First-principles data

Ir (iridium) (space group Fm3̄m, cubic), uniaxial tension along [100] superimposed on a constant hydrostatic pressure of 8 GPa, other stress components relaxed, stress and strain relative to the hydrostatic state
functional: DFT-r2SCAN
remark: past the first instability in r2SCAN
transverse strain perpendicular to the loading direction and to [010] at 12.5% tensile strain: -2.9 %
transverse strain perpendicular to the loading direction and to [010] at 15% tensile strain: -3.4 %
transverse strain perpendicular to the loading direction and to [010] at 17.5% tensile strain: -3.9 %
transverse strain perpendicular to the loading direction and to [010] at 20% tensile strain: -4.4 %
transverse strain perpendicular to the loading direction and to [010] at 22.5% tensile strain: -4.9 %
transverse strain perpendicular to the loading direction and to [010] at 25% tensile strain: -5.3 %

nitrogen substituting for oxygen in amorphous InGaZnO₄ generated with a cooling rate of 3 K/ps, at an O site with original Ga–O bond lengths of 1.89, 1.89 and 1.92 Å
functional: HISS
remark: a learned potential made the glass; not checked against measurements, and a related check on crystals missed; a single hole may be bound too weakly; one site in one model; includes a lasting rearrangement of the glass
effective correlation energy U: -0.42 eV

α-quartz germanium(IV) oxide, Ge vacancy, charge 0, atom: O with 2 Ge at 1.72 to 1.73 Å, 2.5 Å from the defect
functional: HSE06 ΔSCF on r²SCAN geometries
remark: such values missed their lab check
O 1s binding energy shift with respect to the pristine bulk: -0.33 eV

free-standing HfO₂ slab (parent phase: antipolar orthorhombic Pbca, orientation: (100), cation layers: 6), orientation given for a 10.0 × 5.2 × 5.0 Å bulk cell, excess oxygen bound as peroxide, 1 O per 26 Å² cell on each surface
functional: PBEsol on r²SCAN+rVV10 geometries
remark: not checked against measurements
γ_surf (mean of both faces, relative to the crystal and free O2 at 0 K): 2.00 J m-2
E_rel w.r.t. monoclinic P21/c bulk and O₂(g) at 0 K: 590.0 meV per cation
energy of the parent bulk crystal relative to the bulk monoclinic (P21/c) phase: 42.3 meV per cation
energy of the peroxide-bearing film minus that of the bare film and the O₂ consumed, per added O: 0.088 eV
unsigned vacuum potential jump ΔV_vac between opposite faces: 0.00 eV

Si(110) covered with adsorbed hydrogen, reaction SiH3CH3(g) + H* → SiH2CH3* + H2(g) (exchange with a surface group; the molecule's Si atom gives one of its own H atoms to the leaving group, and takes the surface's) at a surface Si atom, 1.25 nm² surface cell
functional: r²SCAN+rVV10
remark: its k-points omit Γ, so the gap may be too wide
calculated thin-slab band gap including surface states before the reaction: 2.07 eV
calculated electronic gap of the thin slab model with its surface states in the TS structure: 2.07 eV
calculated gap between the highest occupied and lowest unoccupied levels of the reacted thin slab (surface states included, any gaseous product removed): 2.06 eV

clean copper (111) surface, reaction SiMe3(NMe2) → SiMe3* + NMe2* (SiMe3(NMe2) = (dimethylamino)trimethylsilane), 0.88 nm² surface unit cell
functional: r²SCAN+rVV10
remark: this method missed its lab check on barriers
Ea from the adsorbed state: 1.80 eV
TS energy relative to separated reactants: 0.87 eV

Na-substituted wurtzite ZnO, 4.17% on cation sites, with 2.08% of O sites vacant to compensate, unstressed, disorder represented by a single Zn₄₆Na₂O₄₇ quasirandom cell
functional: DFT-r2SCAN
remark: not checked against measurements
cell parameter a: 3.254 Å
lattice parameter c: 5.227 Å

MgO (space group Fm-3m), interstitial H next to interstitial H, charge 0, C3v symmetry, local vibrational mode: the 3rd highest of 4, mainly a rattling of the whole H2 molecule, 2-fold degenerate
functional: DFT-r2SCAN
remark: the structure may be metastable in r2SCAN; the structure changed as it relaxed
ν_harm: 1147 cm⁻¹
harmonic vibrational frequency (78-site supercell, single k-point): 1155 cm⁻¹
harmonic frequency with both H atoms of the defect replaced by D: 851 cm⁻¹